First-principles data

alpha-Al2O3 [R-3c], As on O's site, charge 0, spin 1/2, about C2 symmetry, nucleus: Al with 6 O at 1.86 to 1.97 Å, 4.72 Å from the atom with the most spin, mean of 2 alike by PBEsol on HSE06 geometries -> ²⁷Al quadrupolar coupling constant 1.79 MHz, N↑ − N↓ in the atom's Voronoi cell 0.007 electrons
wurtzite AlN [P63mc], C on N's site, charge +1, spin 1, about C1 symmetry, nucleus: Al with 3 N at 1.84 to 1.87 Å and 1 C at 2.06 Å, 2.06 Å from the atom with the most spin by r²SCAN on HSE06 geometries -> ²⁷Al quadrupolar coupling constant 10.5 MHz, N↑ − N↓ in the atom's Voronoi cell 0.054 electrons